Calculated properties

Within LDA, the neutral Sn vacancy (V_Sn) in perovskite barium tin oxide (35-site supercell, all Δμ = 0 relative to the elemental phases) (remark: doubtful: it includes the strain energy of another functional's geometry) is found to have a ΔEf of 10.73 eV.

Within r²SCAN, a Fe-for-In substitution (Fe_In) (next to 2 As, 1 P and 1 Sb) in In6SbAs2P3 (space group #157) (1 of 18 replaced) is found to have a total spin magnetic moment of the cell of 5 Bohr magnetons and a maximum local spin moment of 3.452 Bohr magnetons.